1. amorphous HfO₂ surface bearing 6.7 OH groups per nm², reaction O-H* + Ru(acac)3 → O-Ru(acac)2* + Hacac (Ru(acac)3 = tris(acetylacetonato)ruthenium), A = 2.39 nm², P = 10 Pa: transition-state theory on optB88-vdW//r2SCAN+rVV10 (remark: r2SCAN+rVV10 missed its lab check on sticking probabilities; one patch of a glass that a learned potential made) Arrhenius activation energy for reaction from the adsorbed state (250 °C) 1.31 eV, log10 of the rate constant from the adsorbed state in s⁻¹ at 250 °C 0.1, common logarithm of the rate coefficient for the reverse process (per second) at 250 °C 7.1, log10 of the reactive uptake coefficient at 250 °C -5.5
2. bare TiN(100) slab, tricarbonyl(trimethylenemethane)ruthenium adsorbed on a full inhibitor layer of phenylphosphonic acid (bound by PhPO3H2 → PC6H6O3* + ½ H2; 4.5 per nm²), less one molecule per cell,, simulation cell cross-section 1.78 nm²: optB88-vdW//r2SCAN+rVV10 (remark: not checked against measurements) molecular adsorption energy (negative if bound) -0.74 eV
3. distorted bare cubic TaN(100) surface, MoCl5 adsorbed on a full inhibitor layer of 3-hexyne (bound by hexyne → C6H9* + ½ H2; 3.2 per nm²), less one molecule per cell,, simulation cell cross-section 1.54 nm²: r2SCAN+rVV10 (remark: not checked against measurements; its electronic state is in doubt; the ideal slab's distortion is peculiar to this cell) molecular adsorption energy (negative if bound) -6.54 eV
4. amorphous Si₃N₄ with 4.3×10¹⁴ cm⁻² NH₂ and 4.3×10¹⁴ cm⁻² NH, bis(N,N'-diisopropylacetamidinato)cobalt adsorbed, simulation cell cross-section 2.33 nm²: transition-state theory on HSE06-D3(BJ)//r2SCAN+rVV10 (remark: not checked against measurements; one patch of a glass that a learned potential made; the slab has a lower form) Arrhenius activation energy of molecular desorption at 250 °C 1.29 eV, log10 of the rate constant for non-dissociative desorption in s⁻¹ at 150 °C 4.0, log10 of the rate constant for non-dissociative desorption in s⁻¹ at 250 °C 7.0, log10 of the rate constant for non-dissociative desorption in s⁻¹ at 350 °C 8.9, log10 of the rate constant for non-dissociative desorption in s⁻¹ at 450 °C 10.3
5. bare Mo(110) surface, reaction Si(NCO)4 → Si(NCO)3* + NCO* at a full inhibitor layer of butanethiol (bound by BuSH → C4H9S* + ½ H2; 5.9 per nm²), less one molecule per cell,, A = 1.54 nm², P = 10 Pa: transition-state theory on optB88-vdW//r2SCAN+rVV10 (remark: not checked against measurements; from a constrained structure, not a true saddle; the inhibitors move aside, over an unknown barrier; the product can fall back, so it assumes a further step that takes 1 s; the top may be a constrained point on the way into the layer; with estimated vibrations) log10 of the site-normalised net rate (s⁻¹) at 150 °C, parallel reactions not considered -9.4, log10 of the site-normalised net rate (s⁻¹) at 250 °C, parallel reactions not considered -9.5, log10 of the site-normalised net rate (s⁻¹) at 350 °C, parallel reactions not considered -11.1
6. bare W(110) surface, W(CO)6 adsorbed on a full inhibitor layer of aniline (bound by aniline → C6H6N* + ½ H2; 2.7 per nm²), less one molecule per cell,, simulation cell cross-section 1.48 nm²: rev-vdW-DF2//r2SCAN+rVV10 (remark: not checked against measurements) molecular adsorption energy (negative if bound) -0.49 eV
7. amorphous-like RuO₂ layer on Ru(0001) with 3.8 surface OH per nm² (modelling Ru's native oxide), reaction O-[C4H12NSi]* + Hf(NMe2)4 → O-Hf(NMe2)3* + [C4H12NSi]NMe2 (Hf(NMe2)4 = tetrakis(dimethylamido)hafnium) at a full inhibitor layer of bis(dimethylamino)dimethylsilane (bound by SiMe2(NMe2)2 + H* → SiC4H12N* + C2H7N; 1.9 per nm²), simulation cell cross-section 1.57 nm²: rev-vdW-DF2//r2SCAN+rVV10 (remark: not checked against measurements; from a constrained structure, not a true saddle; its electronic state is in doubt; one patch of a glass that a learned potential made) E_TS relative to the separated reactants 0.57 eV, energy barrier with respect to the adsorbed state 1.27 eV
8. methylated amorphous SiO2 (a model of SiOCH), with 2.8 Si-CH3 and 1.4 OH per nm², reaction Si(NCO)4 → SiC4N4O4(CH3)* (in which the surface's Si-C bond parts, with what it took from the surface in brackets), 1.45 nm² cell, gas at 10 Pa: transition-state theory on ωB97M-V//r2SCAN+rVV10 (remark: r2SCAN+rVV10 missed its lab check on sticking probabilities; one patch of a glass that a learned potential made; the slab may have a lower form; with estimated vibrations) log10 of the rate constant from the adsorbed state in s⁻¹ at 250 °C -14.9